DFT results

| Compound | Space group | System | Functional | Remark | Total magnetic moment per atom [μB per atom] |
|---|---|---|---|---|---|
| intermetallic TiW₃Co₈ | P4̄m2 | - | r2SCAN | doubtful | 1.03 |
| intermetallic Fe₂Co₃Ni₃ | P4mm | - | r2SCAN | - | 1.64 |
| VSi₂C₂Sn | P3m1 | - | PBE | - | 0.32 |
| LiMn₂F₇ (lithium manganese fluoride) | C2/c | - | PBE+U | - | 0.80 |
| EuCO₃ | R3m | at 12 GPa | HSE06 | - | 1.40 |
| SbFe3O6 | R3 | - | PBEsol | - | 0.39 |
| NaCoZr₂F₁₁ (sodium cobalt zirconium fluoride) | C2/m | -2% axial strain in the [010] direction | PBEsol | - | 0.20 |
| Cs₂K₄Co₂O₅ (cesium potassium cobalt oxide) | P4₂/mnm | - | PBE+U | - | 0.00 |
| intermetallic NiCu₃Al | R3m | - | PBE | - | 0.05 |
| Co₃GaN (cobalt gallium nitride) | Pm3̄m | keeping the Cr₃GaN lattice | PBEsol | - | 0.54 |
| Cr₂SnO₅ (chromium tin oxide) | Cmc2₁ | - | PBE+U | - | 0.75 |
| VTe₂ (vanadium telluride) | - | two-dimensional crystal | PBE | - | 0.33 |